Simulation summary

r2SCAN gives NbAuB (Cmcm) a N(EF) of 0.32 per eV per atom. r2SCAN predicts that TiFeNiPt (Pmmm) has a N(EF) of 0.34 per eV per atom. r2SCAN predicts that cubic Mo₃Fe₃C (Fd3̄m) has a N(EF) of 0.79 per eV per atom. r2SCAN gives Ba2LaPdO6 (Fm-3m) a N(EF) of 0.55 per eV per atom. r2SCAN predicts that tetragonal Hf₂FeAl (P4/mmm) has a N(EF) of 0.49 per eV per atom. r2SCAN+rVV10 predicts that rhombohedral CaZr₄Se₈ (R3̄m) has a N(EF) of 0.35 per eV per atom. r2SCAN predicts that Sc4Rh3Pd (P4/mmm) has a N(EF) of 0.40 per eV per atom. r2SCAN predicts that tetragonal Ca₂Ir₄ZnGa₃ (P4̄m2) has a N(EF) of 0.36 per eV per atom. r2SCAN predicts that monoclinic Sc₂Zr₄In₃ (C2/m) has a N(EF) of 0.70 per eV per atom. r2SCAN gives cubic ScCoNiAl (F4̄3m) a N(EF) of 0.37 per eV per atom. r2SCAN gives tetragonal Sr₂Zn₃AlSi₄ (P4̄m2) a N(EF) of 0.16 per eV per atom. r2SCAN gives monoclinic Mg₂Au₂Ga₃ (C2/m) a N(EF) of 0.26 per eV per atom. r2SCAN gives rhombohedral Sc₈SiTe₄Se₃ (R3̄m) a N(EF) of 0.51 per eV per atom. r2SCAN gives orthorhombic Y₃Sc₂Cu₃ (Immm) a N(EF) of 0.85 per eV per atom. r2SCAN predicts that orthorhombic Ba₆Y₃Cu₉O₂₀ (Pmmm) has a N(EF) of 0.27 per eV per atom. r2SCAN gives orthorhombic CuAu₅Al₄ (Immm) a N(EF) of 0.23 per eV per atom.